Computed values

Cu2Co3Ba (P6/mmm) by HSE06 => bulk elastic modulus 65 GPa
Al2Ga3Zr3 (Pmmm) by PBEsol => bulk elastic modulus 108 GPa
Cd3Hg3SSe5 (P3m1) by PET-OMat-S (machine-learned potential) => bulk elastic modulus 44 GPa
Mg3Ni6V2Ta (Cmmm) by r2SCAN => bulk elastic modulus 135 GPa